Simulation summary

KMgSbBr4Cl2 (space group C2, monoclinic) by PBEsol (remark: doubtful) → hole effective mass (harmonic mean over directions) 2.886 m_e
ScSbS3 (space group P2_1/m, monoclinic), two-dimensional crystal, 2 layers by r²SCAN+rVV10 → hole effective mass (harmonic mean over directions) 0.678 m_e
CaPb4Te4Se (space group I4/m, tetragonal) by r2SCAN → hole effective mass (harmonic mean over directions) 0.209 m_e, formation energy referenced to the I4/m phases of CaPb4Te5 and CaPb4Se5 10.80 meV atom⁻¹
Rb2CaCl2I2 (space group I4/mmm) by PBEsol → hole effective mass (harmonic mean over directions) 1.187 m_e, shear modulus (VRH average) 7.95 GPa, modulus of elasticity (Hill average) 20.58 GPa, single-crystal elastic constant C11 42.09 GPa, single-crystal elastic constant C12 9.97 GPa
Ir2P3N (space group P2_1, monoclinic) by r2SCAN → hole effective mass (harmonic mean over directions) 0.297 m_e, formation energy referenced to the P21/c phases of IrN2 and IrP2 128.5 meV atom⁻¹
LaHCl2 (space group Cmcm, orthorhombic) by r2SCAN (remark: doubtful) → hole effective mass (harmonic mean over directions) 2.497 m_e
Ba5SrS6 (space group C2/m, monoclinic) by PBEsol → hole effective mass (harmonic mean over directions) 0.548 m_e
Ba3Ca3AsP5 (space group R3, rhombohedral) by optB88-vdW (remark: doubtful: the gap is so narrow that the bands may be inverted) → hole effective mass (harmonic mean over directions) 0.711 m_e
Rb2CaBr4 (space group C2/m) by r2SCAN → hole effective mass (harmonic mean over directions) 1.246 m_e
ordered In0.875Ga0.125Se (space group Cm, monoclinic), two-dimensional crystal, 2 layers by N12 → hole effective mass (harmonic mean over directions) 2.577 m_e
In2AlGaSe3Te (space group Pm) by LDA+SOC → hole effective mass (harmonic mean over directions) 0.181 m_e
Hf2SnS6 (space group P-31m, trigonal) by GLLB-SC → hole effective mass (harmonic mean over directions) 0.981 m_e
BeCdSnSiP4 (space group I-4) by PBEsol → hole effective mass (harmonic mean over directions) 0.236 m_e, shear modulus (VRH average) 42.76 GPa, modulus of elasticity (Hill average) 108.7 GPa, single-crystal elastic constant C11 116.1 GPa, single-crystal elastic constant C12 57.86 GPa, single-crystal elastic constant C13 59.63 GPa
K2AuCoO4 (space group Amm2, orthorhombic) by r2SCAN (remark: doubtful) → hole effective mass (harmonic mean over directions) 3.786 m_e
ThSe2Cl2 (space group C2/m, monoclinic), two-dimensional crystal, 3 layers by r²SCAN+rVV10 → hole effective mass (harmonic mean over directions) 2.877 m_e
Zr2TiSiO8 (space group Pm, monoclinic) by r2SCAN → hole effective mass (harmonic mean over directions) 1.533 m_e
RbPt2Se3 (space group R-3m, rhombohedral) by PBEsol → hole effective mass (harmonic mean over directions) 0.983 m_e
Sr2AlGeAs (space group P2_1/m, monoclinic) by r2SCAN → hole effective mass (harmonic mean over directions) 0.209 m_e, shear modulus (VRH average) 19.96 GPa, modulus of elasticity (Hill average) 50.62 GPa, νH 0.268, isotropic aggregate VP 4.021 km s⁻¹, vt (polycrystal) 2.264 km s⁻¹
Sc2O2ClBr (space group Pmm2), sheet, 2 layers by r²SCAN+D3(BJ) → hole effective mass (harmonic mean over directions) 1.146 m_e
Ir4BiSb3Se4 (space group R3, rhombohedral) by PBEsol → hole effective mass (harmonic mean over directions) 0.367 m_e, median optical transition energy E_med 3.105 eV, formation energy referenced to the P213 phases of IrBiSe and IrSbSe 4.348 meV atom⁻¹
W2S2SeTe (space group Cm, monoclinic), two-dimensional crystal, 2 layers by LDA → hole effective mass (harmonic mean over directions) 2.163 m_e
HgVO3 (space group P-1, triclinic), two-dimensional crystal, 2 layers by r²SCAN+D3(BJ) → hole effective mass (harmonic mean over directions) 1.107 m_e
CdAl4Sb4Se (space group Cm) by PBEsol → hole effective mass (harmonic mean over directions) 0.193 m_e, median optical transition energy E_med 3.562 eV
BaAg2SnTe2SSe (space group P1) by r2SCAN → hole effective mass (harmonic mean over directions) 0.473 m_e